DFT results

the Ru-Co-Pt-Al compound RuCo2PtAl4 [Cmmm] was studied in HSEsol, where its density of states within about 0.4 eV of the Fermi level equals 0.223 states/eV per atom.
the Rh-Pt-Pd compound RhPt2Pd8 [C2/m] was studied in r2SCAN+SOC, where its density of states within about 0.4 eV of the Fermi level equals 1.567 states/eV per atom.
Substitutional hafnium on the titanium site (Hf_Ti) in barium titanium oxide (Ba2Ti2O5) [P4/mmm] (substitution level 1/8) was studied in LDA, where its density of states within about 0.4 eV of the Fermi level equals 0.370 states/eV per atom.
Within r²SCAN, MoPd7 [Fmmm] is found to have a density of states within about 0.4 eV of the Fermi level of 0.920 states/eV per atom.